Mo5B6 [No. 65] | DFT-r2SCAN | compression modulus 324 GPa
BaTeO3 [P21/m] | r²SCAN+rVV10 | compression modulus 53 GPa
downeyite (selenium dioxide) | r²SCAN+rVV10 | compression modulus 32 GPa
Zn3Rh4Sb [No. 139] | DFT-r2SCAN | compression modulus 194 GPa
InS [Pnnm] | DFT-r2SCAN | compression modulus 27 GPa
VTiS3 [No. 11] | DFT-r2SCAN | compression modulus 68 GPa
Ti3ON3 [No. 217] | DFT-r2SCAN | compression modulus 176 GPa
Mn3Sn2 [Pnma] | DFT-r2SCAN | compression modulus 67 GPa
NaLaTa2O7 [I-4m2] | DFT-r2SCAN | compression modulus 92 GPa
Ti2Gd2O5Te2 [No. 139] | DFT-r2SCAN | compression modulus 42 GPa
tetragonal iron chromite | r²SCAN+U | compression modulus 193 GPa [expt.: FeCr2O4 (phase not stated): bulk modulus = 203.3 GPa (293 K, cubic, from single-crystal elastic constants)]
FeYSi [No. 129] | DFT-r2SCAN | compression modulus 95 GPa
W7Ti [No. 229] | DFT-r2SCAN | compression modulus 294 GPa
Ni2ErSi2 [No. 139] | DFT-r2SCAN | compression modulus 151 GPa
MAB phase Mn2AlB2 [Cmmm] | DFT-r2SCAN | compression modulus 137 GPa